Relaxed structures from a DFT study of interstitial H at the Σ9 (221)[1-10] symmetric tilt grain boundary in diamond-cubic Si

They can include metastable forms and reference structures, such as a clean host or a free molecule. Learned potentials proposed many of the starting structures, and made any amorphous part.

A periodic cell (HSi204), relaxed in r2SCAN:
205
Lattice="11.549 0 0 0 11.549 0 0 0 31.0026" pbc="T T T"
Si 2.889 6.926 0.268
Si 6.738 6.927 0.269
Si 10.587 6.926 0.268
Si 0.964 5.614 0.688
Si 4.814 5.614 0.687
Si 8.662 5.614 0.687
Si 0.963 10.04 1.244
Si 4.813 10.042 1.247
Si 8.663 10.042 1.247
Si 2.888 8.782 1.656
Si 6.738 8.783 1.656
Si 10.587 8.782 1.656
Si 2.889 1.524 2.101
Si 6.738 1.523 2.102
Si 10.588 1.524 2.101
Si 0.964 0.318 2.699
Si 4.813 0.32 2.705
Si 8.663 0.32 2.705
Si 0.964 4.826 2.911
Si 4.814 4.826 2.91
Si 8.662 4.826 2.91
Si 2.889 3.533 3.335
Si 6.738 3.532 3.336
Si 10.587 3.533 3.335
Si 2.889 8.036 3.897
Si 6.738 8.038 3.897
Si 10.588 8.036 3.897
Si 0.964 6.734 4.316
Si 4.814 6.734 4.313
Si 8.662 6.734 4.313
Si 0.964 11.203 4.914
Si 4.813 11.208 4.923
Si 8.663 11.208 4.923
Si 2.889 9.925 5.31
Si 6.738 9.927 5.309
Si 10.587 9.925 5.31
Si 2.891 2.878 5.636
Si 6.738 2.878 5.638
Si 10.586 2.878 5.637
Si 0.964 1.621 6.18
Si 4.814 1.624 6.199
Si 8.663 1.624 6.198
Si 0.964 6.081 6.591
Si 4.816 6.082 6.587
Si 8.661 6.082 6.587
Si 2.891 4.786 7.023
Si 6.738 4.783 7.026
Si 10.585 4.786 7.023
Si 2.889 9.291 7.556
Si 6.738 9.296 7.556
Si 10.587 9.291 7.555
Si 0.964 8.01 7.957
Si 4.815 8.011 7.952
Si 8.662 8.011 7.952
Si 0.964 0.959 8.449
Si 4.815 0.975 8.477
Si 8.662 0.975 8.478
Si 2.892 11.225 8.913
Si 6.738 11.227 8.918
Si 10.585 11.225 8.913
Si 2.895 4.136 9.302
Si 6.738 4.135 9.306
Si 10.581 4.135 9.301
Si 0.963 2.878 9.806
Si 4.817 2.881 9.864
Si 8.659 2.882 9.864
Si 0.964 7.38 10.205
Si 4.82 7.381 10.198
Si 8.656 7.381 10.198
Si 2.891 6.103 10.578
Si 6.738 6.096 10.588
Si 10.585 6.103 10.579
Si 2.892 10.572 11.189
Si 6.738 10.574 11.193
Si 10.584 10.572 11.189
Si 0.964 9.276 11.609
Si 4.815 9.27 11.61
Si 8.661 9.27 11.61
Si 0.964 2.168 12.078
Si 4.819 2.231 12.165
Si 8.657 2.231 12.165
Si 2.9 0.933 12.592
Si 6.738 0.934 12.597
Si 10.575 0.933 12.591
Si 6.738 5.446 12.811
Si 2.942 5.46 12.81
Si 10.533 5.461 12.81
Si 0.964 4.271 13.091
Si 4.833 4.229 13.419
Si 8.643 4.229 13.419
Si 0.964 8.545 13.854
Si 4.815 8.538 13.856
Si 8.661 8.538 13.856
Si 2.884 7.287 14.262
Si 6.738 7.276 14.265
Si 10.592 7.288 14.262
H 0.963 3.852 14.671
Si 2.883 0.161 14.825
Si 6.738 0.154 14.825
Si 10.593 0.161 14.825
Si 0.963 10.397 15.249
Si 4.81 10.398 15.246
Si 8.665 10.397 15.245
Si 4.832 4.606 15.767
Si 8.644 4.606 15.767
Si 0.963 4.72 16.067
Si 6.737 5.932 16.189
Si 2.946 5.956 16.193
Si 10.528 5.957 16.194
Si 2.897 1.509 16.753
Si 6.738 1.501 16.75
Si 10.579 1.509 16.753
Si 0.963 2.725 17.243
Si 4.819 2.763 17.169
Si 8.657 2.763 17.169
Si 0.963 10.027 17.604
Si 4.812 10.025 17.602
Si 8.663 10.025 17.602
Si 2.888 11.226 18.209
Si 6.737 11.224 18.208
Si 10.587 11.226 18.21
Si 2.893 6.724 18.434
Si 6.737 6.717 18.415
Si 10.582 6.724 18.434
Si 0.963 8.017 18.839
Si 4.82 8.019 18.844
Si 8.655 8.019 18.845
Si 4.816 3.506 19.41
Si 8.659 3.506 19.41
Si 0.963 3.507 19.463
Si 2.895 4.809 19.832
Si 6.737 4.811 19.825
Si 10.58 4.809 19.832
Si 2.891 0.332 20.431
Si 6.738 0.332 20.428
Si 10.585 0.332 20.431
Si 0.963 1.6 20.841
Si 4.815 1.613 20.818
Si 8.661 1.613 20.818
Si 0.963 8.663 21.145
Si 4.814 8.663 21.149
Si 8.661 8.663 21.149
Si 2.889 9.916 21.706
Si 6.737 9.919 21.708
Si 10.586 9.916 21.706
Si 2.891 5.463 22.105
Si 6.738 5.46 22.1
Si 10.585 5.463 22.105
Si 0.963 6.758 22.535
Si 4.815 6.759 22.539
Si 8.66 6.759 22.539
Si 0.963 2.244 23.078
Si 4.813 2.245 23.063
Si 8.662 2.245 23.063
Si 2.89 3.527 23.463
Si 6.738 3.527 23.461
Si 10.585 3.527 23.463
Si 2.889 10.564 23.987
Si 6.738 10.565 23.988
Si 10.587 10.564 23.987
Si 0.963 0.309 24.431
Si 4.813 0.313 24.424
Si 8.663 0.313 24.424
Si 0.963 7.405 24.816
Si 4.814 7.405 24.818
Si 8.662 7.406 24.818
Si 2.888 8.659 25.377
Si 6.738 8.66 25.378
Si 10.587 8.659 25.377
Si 2.889 4.159 25.707
Si 6.738 4.158 25.706
Si 10.587 4.158 25.707
Si 0.963 5.44 26.091
Si 4.814 5.44 26.092
Si 8.662 5.44 26.092
Si 0.963 0.963 26.703
Si 4.813 0.964 26.699
Si 8.663 0.964 26.699
Si 2.888 2.266 27.117
Si 6.738 2.266 27.116
Si 10.587 2.266 27.117
Si 2.888 9.311 27.68
Si 6.738 9.312 27.681
Si 10.587 9.311 27.68
Si 0.963 10.603 28.105
Si 4.813 10.605 28.104
Si 8.663 10.604 28.104
Si 0.963 6.097 28.31
Si 4.814 6.097 28.311
Si 8.662 6.097 28.311
Si 2.888 7.301 28.914
Si 6.738 7.302 28.915
Si 10.588 7.301 28.914
Si 2.888 3.009 29.359
Si 6.738 3.008 29.358
Si 10.587 3.009 29.359
Si 0.963 4.269 29.767
Si 4.813 4.269 29.766
Si 8.662 4.269 29.766
Si 0.964 11.39 30.327
Si 4.813 11.39 30.328
Si 8.663 11.39 30.328
Si 2.889 1.153 30.747
Si 6.738 1.153 30.747
Si 10.588 1.153 30.747

A periodic cell (HSi204, net moment 0.4 μB), relaxed in r2SCAN:
205
Lattice="11.549 0 0 0 11.549 0 0 0 31.0026" pbc="T T T"
Si 2.887 6.923 0.267
Si 6.737 6.922 0.267
Si 10.586 6.922 0.267
Si 0.962 5.611 0.686
Si 4.811 5.611 0.686
Si 8.661 5.61 0.686
Si 0.962 10.038 1.248
Si 4.812 10.038 1.248
Si 8.661 10.038 1.247
Si 2.887 8.778 1.656
Si 6.737 8.778 1.656
Si 10.586 8.778 1.656
Si 2.887 1.521 2.103
Si 6.737 1.522 2.1
Si 10.586 1.522 2.1
Si 0.962 0.317 2.704
Si 4.812 0.318 2.704
Si 8.662 0.317 2.703
Si 0.963 4.826 2.91
Si 4.811 4.825 2.91
Si 8.662 4.825 2.91
Si 2.887 3.533 3.336
Si 6.736 3.533 3.333
Si 10.587 3.533 3.333
Si 2.887 8.037 3.898
Si 6.737 8.037 3.898
Si 10.586 8.037 3.898
Si 0.963 6.734 4.315
Si 4.812 6.734 4.315
Si 8.662 6.734 4.314
Si 0.963 11.209 4.923
Si 4.812 11.209 4.923
Si 8.662 11.209 4.923
Si 2.888 9.928 5.309
Si 6.737 9.927 5.309
Si 10.587 9.927 5.309
Si 2.887 2.882 5.639
Si 6.736 2.882 5.635
Si 10.588 2.882 5.634
Si 0.962 1.628 6.196
Si 4.812 1.628 6.196
Si 8.662 1.631 6.191
Si 0.962 6.082 6.59
Si 4.812 6.082 6.59
Si 8.662 6.083 6.59
Si 2.887 4.787 7.03
Si 6.737 4.786 7.027
Si 10.586 4.786 7.026
Si 2.887 9.297 7.555
Si 6.737 9.296 7.555
Si 10.587 9.297 7.555
Si 0.963 8.013 7.952
Si 4.811 8.013 7.952
Si 8.662 8.014 7.952
Si 0.961 0.982 8.474
Si 4.812 0.982 8.475
Si 8.661 0.987 8.468
Si 2.886 11.235 8.909
Si 6.741 11.237 8.904
Si 10.581 11.237 8.904
Si 2.887 4.137 9.31
Si 6.738 4.138 9.306
Si 10.584 4.138 9.306
Si 0.96 2.886 9.866
Si 4.813 2.885 9.866
Si 8.661 2.885 9.868
Si 0.96 7.382 10.199
Si 4.815 7.381 10.199
Si 8.662 7.384 10.196
Si 2.887 6.105 10.593
Si 6.739 6.102 10.583
Si 10.584 6.102 10.583
Si 2.886 10.588 11.184
Si 6.75 10.593 11.177
Si 10.571 10.594 11.178
Si 0.949 9.297 11.574
Si 4.822 9.297 11.574
Si 8.661 9.277 11.603
Si 0.958 2.227 12.165
Si 4.814 2.226 12.165
Si 8.661 2.236 12.172
Si 2.886 0.942 12.594
Si 6.739 0.939 12.598
Si 10.581 0.94 12.599
Si 2.886 5.383 12.808
Si 6.742 5.443 12.802
Si 10.579 5.443 12.802
Si 0.94 4.232 13.407
Si 4.832 4.232 13.407
Si 8.661 4.242 13.411
Si 8.661 8.538 13.848
Si 0.907 8.576 13.816
Si 4.865 8.576 13.816
Si 2.886 7.375 13.992
Si 6.745 7.268 14.256
Si 10.576 7.268 14.256
Si 2.885 0.158 14.818
Si 6.737 0.15 14.824
Si 10.582 0.15 14.824
Si 0.963 10.4 15.246
Si 4.807 10.4 15.246
Si 8.66 10.386 15.246
H 2.886 7.154 15.612
Si 0.91 4.598 15.754
Si 4.86 4.598 15.754
Si 8.66 4.613 15.763
Si 6.75 5.938 16.19
Si 10.569 5.938 16.19
Si 2.886 5.702 16.372
Si 2.885 1.498 16.746
Si 6.74 1.492 16.753
Si 10.579 1.492 16.752
Si 0.958 2.749 17.166
Si 4.812 2.749 17.166
Si 8.659 2.757 17.16
Si 0.964 10.007 17.601
Si 4.807 10.007 17.601
Si 8.66 10.009 17.6
Si 2.885 11.215 18.204
Si 6.735 11.208 18.206
Si 10.585 11.208 18.207
Si 6.739 6.703 18.421
Si 10.58 6.703 18.422
Si 2.885 6.687 18.506
Si 0.953 7.997 18.845
Si 4.817 7.997 18.845
Si 8.66 8.003 18.843
Si 0.955 3.488 19.411
Si 4.816 3.488 19.411
Si 8.659 3.491 19.404
Si 6.738 4.794 19.825
Si 10.582 4.793 19.825
Si 2.885 4.763 19.87
Si 2.886 0.318 20.426
Si 6.736 0.314 20.427
Si 10.584 0.314 20.427
Si 0.959 1.594 20.817
Si 4.813 1.594 20.817
Si 8.66 1.597 20.812
Si 0.961 8.648 21.149
Si 4.81 8.649 21.149
Si 8.66 8.647 21.147
Si 2.886 9.903 21.705
Si 6.737 9.901 21.707
Si 10.584 9.901 21.707
Si 2.886 5.44 22.13
Si 6.736 5.445 22.1
Si 10.585 5.445 22.099
Si 0.959 6.743 22.539
Si 4.813 6.743 22.54
Si 8.66 6.743 22.536
Si 0.96 2.229 23.062
Si 4.812 2.229 23.062
Si 8.661 2.229 23.058
Si 2.886 3.504 23.475
Si 6.736 3.512 23.459
Si 10.585 3.512 23.459
Si 2.886 10.551 23.986
Si 6.736 10.55 23.987
Si 10.585 10.55 23.987
Si 0.961 0.298 24.424
Si 4.812 0.298 24.424
Si 8.661 0.3 24.422
Si 0.961 7.393 24.818
Si 4.812 7.393 24.818
Si 8.661 7.392 24.816
Si 2.886 8.647 25.376
Si 6.737 8.647 25.377
Si 10.585 8.647 25.377
Si 2.886 4.143 25.715
Si 6.736 4.146 25.704
Si 10.585 4.146 25.704
Si 0.961 5.427 26.092
Si 4.812 5.427 26.092
Si 8.661 5.427 26.091
Si 0.962 0.952 26.699
Si 4.811 0.953 26.699
Si 8.661 0.953 26.698
Si 2.886 2.253 27.122
Si 6.736 2.256 27.116
Si 10.586 2.256 27.116
Si 2.887 9.302 27.678
Si 6.737 9.302 27.679
Si 10.585 9.302 27.679
Si 0.962 10.594 28.104
Si 4.812 10.594 28.104
Si 8.661 10.595 28.104
Si 0.961 6.088 28.31
Si 4.812 6.089 28.31
Si 8.661 6.088 28.309
Si 2.887 7.293 28.912
Si 6.737 7.293 28.913
Si 10.586 7.293 28.913
Si 2.887 3.001 29.362
Si 6.736 3.002 29.357
Si 10.586 3.002 29.357
Si 0.962 4.262 29.767
Si 4.812 4.262 29.767
Si 8.661 4.262 29.767
Si 0.962 11.383 30.327
Si 4.812 11.383 30.327
Si 8.662 11.384 30.327
Si 2.887 1.146 30.749
Si 6.737 1.147 30.746
Si 10.587 1.147 30.746

A periodic cell (HSi204, net moment 1 μB), relaxed in r2SCAN:
205
Lattice="11.549 0 0 0 11.549 0 0 0 31.0026" pbc="T T T"
Si 2.951 6.998 0.309
Si 6.803 6.998 0.309
Si 10.652 7 0.31
Si 1.027 5.686 0.728
Si 4.877 5.687 0.73
Si 8.728 5.686 0.728
Si 1.028 10.111 1.286
Si 4.877 10.107 1.275
Si 8.726 10.111 1.286
Si 2.952 8.851 1.696
Si 6.802 8.851 1.696
Si 10.651 8.853 1.698
Si 2.953 1.59 2.142
Si 6.802 1.59 2.142
Si 10.652 1.59 2.143
Si 1.028 0.386 2.747
Si 4.877 0.379 2.734
Si 8.727 0.385 2.747
Si 1.026 4.89 2.948
Si 8.728 4.89 2.948
Si 4.877 4.891 2.951
Si 2.952 3.599 3.375
Si 6.803 3.599 3.375
Si 10.652 3.597 3.376
Si 2.952 8.098 3.935
Si 6.803 8.098 3.935
Si 10.652 8.101 3.937
Si 1.026 6.796 4.352
Si 4.877 6.797 4.356
Si 8.728 6.796 4.353
Si 4.877 11.256 4.944
Si 1.028 11.268 4.963
Si 8.727 11.268 4.963
Si 2.951 9.983 5.348
Si 6.803 9.983 5.348
Si 10.652 9.987 5.352
Si 2.953 2.936 5.674
Si 6.802 2.936 5.674
Si 10.652 2.937 5.676
Si 1.028 1.683 6.238
Si 4.878 1.671 6.208
Si 8.726 1.683 6.238
Si 1.026 6.137 6.625
Si 4.877 6.138 6.631
Si 8.728 6.137 6.625
Si 2.951 4.842 7.064
Si 6.803 4.842 7.065
Si 10.652 4.838 7.066
Si 2.951 9.346 7.592
Si 6.804 9.345 7.591
Si 10.652 9.348 7.596
Si 1.026 8.062 7.993
Si 4.878 8.066 7.996
Si 8.729 8.062 7.993
Si 1.03 1.024 8.515
Si 4.878 1.015 8.481
Si 8.725 1.024 8.515
Si 2.952 11.276 8.949
Si 6.803 11.276 8.949
Si 10.652 11.281 8.953
Si 2.941 4.195 9.345
Si 6.814 4.195 9.345
Si 10.652 4.172 9.341
Si 4.878 2.933 9.827
Si 1.028 2.927 9.905
Si 8.726 2.927 9.905
Si 1.015 7.41 10.234
Si 4.878 7.434 10.244
Si 8.741 7.41 10.234
Si 10.652 6.121 10.627
Si 2.954 6.153 10.63
Si 6.801 6.153 10.631
Si 2.928 10.582 11.211
Si 6.827 10.582 11.211
Si 10.652 10.63 11.226
Si 1.006 9.297 11.637
Si 8.75 9.297 11.637
Si 4.878 9.324 11.652
Si 4.878 1.916 11.928
Si 1.029 2.292 12.212
Si 8.727 2.292 12.212
Si 2.902 0.917 12.611
Si 6.854 0.917 12.611
Si 10.652 0.995 12.633
Si 2.915 5.543 12.863
Si 6.84 5.543 12.863
Si 10.652 5.5 12.859
H 4.878 3.058 13.207
Si 1.026 4.294 13.475
Si 8.729 4.294 13.475
Si 4.878 4.586 13.644
Si 1.013 8.619 13.898
Si 4.878 8.602 13.9
Si 8.742 8.62 13.898
Si 10.652 7.342 14.309
Si 2.936 7.37 14.321
Si 6.82 7.371 14.321
Si 2.956 0.226 14.868
Si 6.8 0.226 14.868
Si 10.652 0.246 14.87
Si 1.021 10.476 15.288
Si 4.878 10.46 15.288
Si 8.735 10.476 15.288
Si 1.031 4.703 15.83
Si 8.725 4.703 15.83
Si 4.878 4.828 15.952
Si 10.652 6.012 16.241
Si 2.914 6.069 16.28
Si 6.842 6.069 16.28
Si 2.958 1.598 16.78
Si 6.798 1.598 16.78
Si 10.652 1.596 16.792
Si 1.031 2.848 17.212
Si 8.725 2.847 17.212
Si 4.878 2.868 17.202
Si 1.028 10.114 17.649
Si 4.878 10.106 17.649
Si 8.728 10.114 17.649
Si 2.957 11.32 18.244
Si 6.799 11.32 18.244
Si 10.652 11.319 18.251
Si 2.933 6.833 18.497
Si 6.823 6.833 18.497
Si 10.652 6.811 18.465
Si 1.014 8.119 18.909
Si 4.878 8.107 18.897
Si 8.741 8.119 18.909
Si 4.878 3.596 19.45
Si 1.03 3.594 19.452
Si 8.726 3.594 19.452
Si 2.951 4.901 19.869
Si 6.804 4.901 19.869
Si 10.652 4.898 19.866
Si 2.954 0.423 20.467
Si 6.802 0.423 20.467
Si 10.652 0.424 20.473
Si 1.029 1.703 20.861
Si 4.878 1.705 20.86
Si 8.727 1.703 20.861
Si 1.02 8.762 21.206
Si 4.878 8.756 21.196
Si 8.735 8.762 21.206
Si 2.952 10.011 21.751
Si 6.803 10.011 21.751
Si 10.652 10.019 21.766
Si 2.953 5.548 22.144
Si 6.803 5.548 22.144
Si 10.652 5.547 22.141
Si 1.027 6.846 22.58
Si 4.878 6.846 22.579
Si 8.729 6.846 22.58
Si 1.029 2.331 23.106
Si 4.878 2.332 23.105
Si 8.727 2.331 23.106
Si 2.953 3.615 23.504
Si 6.803 3.615 23.504
Si 10.652 3.614 23.502
Si 2.953 10.653 24.032
Si 6.803 10.653 24.032
Si 10.652 10.658 24.042
Si 1.03 0.402 24.472
Si 4.878 0.4 24.467
Si 8.725 0.402 24.472
Si 1.028 7.489 24.859
Si 4.878 7.489 24.859
Si 8.728 7.489 24.859
Si 2.953 8.743 25.417
Si 6.803 8.743 25.417
Si 10.652 8.744 25.42
Si 2.953 4.241 25.749
Si 6.802 4.241 25.75
Si 10.652 4.241 25.748
Si 1.028 5.523 26.134
Si 4.877 5.523 26.134
Si 8.727 5.523 26.134
Si 1.029 1.047 26.745
Si 4.877 1.047 26.741
Si 8.726 1.047 26.745
Si 2.953 2.35 27.16
Si 6.801 2.35 27.16
Si 10.652 2.349 27.159
Si 2.952 9.391 27.72
Si 6.802 9.391 27.72
Si 10.652 9.391 27.722
Si 1.028 10.684 28.145
Si 4.877 10.684 28.14
Si 8.727 10.684 28.145
Si 1.028 6.176 28.353
Si 4.877 6.176 28.353
Si 8.727 6.176 28.353
Si 2.953 7.38 28.956
Si 6.802 7.38 28.956
Si 10.652 7.38 28.957
Si 2.953 3.086 29.402
Si 6.802 3.086 29.402
Si 10.652 3.085 29.401
Si 1.027 4.345 29.807
Si 4.877 4.346 29.808
Si 8.727 4.345 29.807
Si 1.028 11.464 30.369
Si 4.877 11.464 30.363
Si 8.727 11.464 30.369
Si 2.952 1.227 30.787
Si 6.802 1.227 30.787
Si 10.652 1.227 30.788

A periodic cell (HSi204), relaxed in r2SCAN:
205
Lattice="11.549 0 0 0 11.549 0 0 0 31.0026" pbc="T T T"
Si 2.901 6.926 0.267
Si 6.75 6.925 0.267
Si 10.6 6.925 0.267
Si 0.976 5.612 0.685
Si 4.825 5.612 0.686
Si 8.675 5.612 0.686
Si 0.975 10.041 1.247
Si 4.825 10.042 1.248
Si 8.674 10.041 1.246
Si 2.9 8.781 1.657
Si 6.749 8.781 1.656
Si 10.599 8.781 1.655
Si 2.9 1.525 2.1
Si 6.747 1.527 2.097
Si 10.599 1.524 2.1
Si 0.975 0.32 2.704
Si 4.825 0.321 2.704
Si 8.671 0.322 2.7
Si 0.975 4.826 2.91
Si 4.825 4.827 2.912
Si 8.675 4.826 2.91
Si 2.9 3.533 3.338
Si 6.749 3.534 3.336
Si 10.6 3.533 3.336
Si 2.9 8.038 3.9
Si 6.749 8.037 3.898
Si 10.598 8.037 3.897
Si 0.975 6.734 4.315
Si 4.824 6.734 4.318
Si 8.674 6.734 4.315
Si 0.974 11.209 4.922
Si 4.824 11.211 4.923
Si 8.668 11.213 4.917
Si 2.9 9.929 5.31
Si 6.747 9.926 5.31
Si 10.592 9.934 5.299
Si 2.9 2.879 5.641
Si 6.75 2.879 5.639
Si 10.6 2.879 5.639
Si 0.975 1.624 6.199
Si 4.826 1.625 6.204
Si 8.674 1.625 6.199
Si 0.974 6.082 6.589
Si 4.824 6.08 6.594
Si 8.675 6.08 6.59
Si 2.9 4.783 7.032
Si 6.75 4.783 7.029
Si 10.599 4.783 7.028
Si 10.584 9.307 7.541
Si 2.899 9.297 7.556
Si 6.745 9.293 7.555
Si 0.958 8.031 7.927
Si 4.821 8.008 7.959
Si 8.671 8.011 7.952
Si 0.977 0.972 8.479
Si 4.828 0.976 8.485
Si 8.675 0.976 8.479
Si 2.903 11.228 8.92
Si 6.753 11.223 8.916
Si 10.598 11.227 8.917
Si 2.9 4.126 9.313
Si 6.755 4.13 9.307
Si 10.601 4.131 9.307
Si 0.975 2.877 9.865
Si 4.831 2.885 9.876
Si 8.68 2.878 9.869
Si 0.947 7.41 10.168
Si 4.822 7.378 10.208
Si 8.677 7.366 10.195
Si 2.862 6.132 10.522
Si 6.746 6.091 10.583
Si 10.602 6.092 10.585
Si 6.771 10.545 11.184
Si 2.906 10.58 11.196
Si 10.601 10.571 11.192
Si 8.688 9.248 11.61
Si 0.98 9.278 11.611
Si 4.83 9.271 11.61
Si 0.985 2.217 12.16
Si 4.873 2.169 12.162
Si 8.684 2.229 12.171
Si 2.912 0.937 12.609
Si 6.786 0.892 12.593
Si 10.604 0.932 12.594
Si 2.554 5.625 12.742
Si 10.592 5.444 12.809
Si 6.828 5.458 12.806
H 3.871 4.739 12.925
Si 0.898 4.198 13.434
Si 8.695 4.229 13.422
Si 5.196 4.029 13.549
Si 4.836 8.518 13.846
Si 8.685 8.523 13.859
Si 0.965 8.556 13.862
Si 2.885 7.31 14.292
Si 6.76 7.267 14.275
Si 10.609 7.267 14.269
Si 2.909 0.149 14.832
Si 6.755 0.136 14.826
Si 10.594 0.163 14.826
Si 0.969 10.408 15.249
Si 4.828 10.372 15.243
Si 8.682 10.38 15.247
Si 0.966 4.606 15.773
Si 4.861 4.604 15.805
Si 8.685 4.611 15.767
Si 2.9 5.893 16.161
Si 6.771 5.923 16.197
Si 10.604 5.921 16.192
Si 6.757 1.493 16.745
Si 2.909 1.497 16.756
Si 10.599 1.498 16.755
Si 4.835 2.747 17.185
Si 0.979 2.751 17.161
Si 8.677 2.759 17.16
Si 0.98 10.013 17.602
Si 4.832 10.008 17.603
Si 8.682 10.008 17.605
Si 2.907 11.214 18.208
Si 6.757 11.215 18.205
Si 10.604 11.216 18.209
Si 2.912 6.695 18.393
Si 6.761 6.71 18.42
Si 10.608 6.707 18.414
Si 0.988 7.996 18.828
Si 4.83 7.997 18.834
Si 8.686 8.002 18.843
Si 0.981 3.496 19.402
Si 4.832 3.494 19.419
Si 8.679 3.497 19.404
Si 2.906 4.799 19.817
Si 6.756 4.8 19.825
Si 10.605 4.799 19.819
Si 2.906 0.323 20.428
Si 6.756 0.322 20.426
Si 10.604 0.324 20.427
Si 0.981 1.605 20.813
Si 4.831 1.601 20.822
Si 8.679 1.606 20.814
Si 0.984 8.651 21.136
Si 4.829 8.651 21.139
Si 8.681 8.654 21.144
Si 2.906 9.907 21.703
Si 6.754 9.906 21.701
Si 10.608 9.907 21.701
Si 2.904 5.453 22.092
Si 6.755 5.453 22.098
Si 10.604 5.452 22.094
Si 0.98 6.75 22.531
Si 4.829 6.75 22.532
Si 8.68 6.75 22.534
Si 0.98 2.237 23.058
Si 4.829 2.236 23.064
Si 8.678 2.237 23.059
Si 2.904 3.521 23.455
Si 6.754 3.52 23.458
Si 10.604 3.52 23.456
Si 2.904 10.557 23.983
Si 6.753 10.556 23.982
Si 10.605 10.556 23.981
Si 0.98 0.306 24.42
Si 4.829 0.304 24.424
Si 8.679 0.305 24.419
Si 0.979 7.399 24.811
Si 4.828 7.399 24.812
Si 8.678 7.399 24.813
Si 2.903 8.653 25.373
Si 6.753 8.653 25.373
Si 10.603 8.653 25.373
Si 2.903 4.153 25.701
Si 6.753 4.153 25.703
Si 10.602 4.153 25.701
Si 0.978 5.435 26.088
Si 4.827 5.435 26.089
Si 8.678 5.434 26.089
Si 0.978 0.959 26.695
Si 4.827 0.958 26.698
Si 8.677 0.958 26.694
Si 2.903 2.263 27.112
Si 6.752 2.262 27.112
Si 10.602 2.262 27.112
Si 2.902 9.307 27.676
Si 6.752 9.307 27.676
Si 10.602 9.308 27.676
Si 0.977 10.601 28.102
Si 4.827 10.6 28.103
Si 8.676 10.601 28.101
Si 0.977 6.094 28.307
Si 4.826 6.094 28.308
Si 8.677 6.094 28.308
Si 2.902 7.299 28.912
Si 6.752 7.298 28.912
Si 10.601 7.299 28.912
Si 2.901 3.006 29.355
Si 6.751 3.007 29.354
Si 10.601 3.006 29.355
Si 0.976 4.266 29.764
Si 4.826 4.267 29.765
Si 8.676 4.266 29.765
Si 0.976 11.387 30.326
Si 4.825 11.387 30.326
Si 8.675 11.388 30.325
Si 2.901 1.152 30.745
Si 6.75 1.152 30.743
Si 10.6 1.151 30.744
